{"compound": "pristine molybdenum (110) substrate", "system": "N atom (bonded to 3 C, and to Mo of the surface) of intact adsorbed NMe3, surface coverage 0.89 nm⁻²", "method": "r2SCAN+rVV10", "length of the N–C bond [Å]": 1.48, "bond length between adsorbate N and surface Mo [Å]": 2.40, "height along the surface normal, measured from the adsorbate-free slab's topmost heavy atom [Å]": 2.5}
{"compound": "pristine RuAl (110) facet", "system": "N atom (bonded to 2 C and Si, and to Ru of the surface) of intact adsorbed SiMe3(NMe2), surface coverage 1.00 nm⁻²", "method": "r2SCAN+rVV10", "length of the N–C bond [Å]": 1.48, "length of the N–Si bond [Å]": 1.82, "bond length between adsorbate N and surface Ru [Å]": 2.40, "height along the surface normal, measured from the adsorbate-free slab's topmost heavy atom [Å]": 2.6}